A neutral In monovacancy in ordered In0.5GaAl0.5O3 (space group #146) (supercell size: 40 atoms) was studied in DFT-PBEsol, where its calculated widest gap near the Fermi level equals 2.421 eV and its calculated gap between filled and empty levels equals 0.000 eV.

A neutral O vacancy (next to 2 Al and 1 Sc) in Sc2GaAlO6 (space group Cm) (30-atom cell) was studied in DFT (LDA), where its calculated widest gap near the Fermi level equals 1.701 eV and its calculated gap between filled and empty levels equals 1.114 eV.

ordered LiCuSe0.5Te0.5 (space group #99) was studied in DFT-HSE06, where its calculated widest gap near the Fermi level equals 1.790 eV and its calculated gap between filled and empty levels equals 1.790 eV.

Within DFT-PBEsol, ordered Zn0.5Cd0.5Se0.75Te0.25 (space group #156) is found to have a calculated widest gap near the Fermi level of 0.455 eV and a calculated gap between filled and empty levels of 0.455 eV.

Within DFT-PBEsol, a neutral Si vacancy (site 1 of 2) in Si2GeN4 (space group P21/m) (28-atom cell) (remark: doubtful: the moment doesn't fit the electron count, so bands are partly filled on this k-mesh) is found to have a calculated widest gap near the Fermi level of 2.826 eV and a calculated gap between filled and empty levels of 0.000 eV.

A neutral S monovacancy (next to 3 Cd and 1 Hg) in ZnHgCdS3 (space group #156) (24-atom supercell, +2% in-plane biaxial strain, (0001)-oriented in the ordered crystal's frame) was studied in HSE06@PBE, where its calculated widest gap near the Fermi level equals 1.916 eV and its calculated gap between filled and empty levels equals 1.916 eV.

Within DFT-r2SCAN, a neutral Sr-on-Ba antisite in ordered Ba0.5Sr0.5Hf0.5Ti0.5O3 (space group #216) (supercell size: 40 atoms) is found to have a calculated widest gap near the Fermi level of 2.842 eV and a calculated gap between filled and empty levels of 2.842 eV.

Within r²SCAN+D3(BJ)-ATM, a sheet of WSe2 is found to have a calculated widest gap near the Fermi level of 1.688 eV and a calculated gap between filled and empty levels of 1.688 eV.